Simulation summary

crystal & symmetry & system & method & c-axis lattice thermal conductivity at 300 K from the Boltzmann transport equation with r2SCAN [W m⁻¹ K⁻¹] \\
\hline
CuBe3AlTe5 & P1 & temperature: 300 & r²SCAN+rVV10 & 17.55 \\